- amorphous Si3N4 bearing 4.3 NH2 and 4.3 NH nm⁻² compared with amorphous SiO2 bearing 4.1 OH nm⁻², initial uptake of RuO4 with no inhibitor, at 10 Pa precursor: transition-state theory on r²SCAN+rVV10 (no better than guessing on published processes) (remark: this method missed its lab check on sticking probabilities; first steps on ideal surfaces, not a film's selectivity; one patch of a glass that a learned potential made; the limits are for a further step that takes 1 s or no time; the slab has a lower form; this approach missed its lab check on selectivity) lower-bound estimate of the decadic logarithm of the uptake-rate ratio of Si3N4 to SiO2 at 150 °C 0.9, lower-bound estimate of the decadic logarithm of the uptake-rate ratio of Si3N4 to SiO2 at 250 °C 0.8, lower-bound estimate of the decadic logarithm of the uptake-rate ratio of Si3N4 to SiO2 at 350 °C 0.7, upper limit of the base-10 logarithm of the uptake rate on Si3N4 relative to SiO2 at 150 °C 15.9, upper limit of the base-10 logarithm of the uptake rate on Si3N4 relative to SiO2 at 250 °C 15.2, upper limit of the base-10 logarithm of the uptake rate on Si3N4 relative to SiO2 at 350 °C 14.7